DFT results

compound	symmetry	system	functional	result
ZrTe	P-6m2	(11-20) surface, ending in ZrTe over ZrTe	r²SCAN	tensile surface stress τ averaged over in-plane directions -0.9 N/m
rock-salt LaP	Fm-3m	interstitial H, in the growth that favours it most	r²SCAN+rVV10 with HSE06 band edges	defect formation energy ΔHD,q (q = +1, EF = EV) 0.55 eV; defect formation energy ΔHD,q (q = 0, EF = EV) 0.67 eV